Simulation summary

## Er2TeSe2 in Immm
r2SCAN+rVV10 results
hole effective mass along a: 0.32 m0
hole eff. mass (c direction): 0.39 m0
b-axis hole mass mh,b: 1.3 m0

## C8H8HoNO9 in P-1
r2SCAN+rVV10 results
m* of holes at 2° from the a-axis: 7.2 m0
effective mass of holes at 11° to the b-axis: 30 m0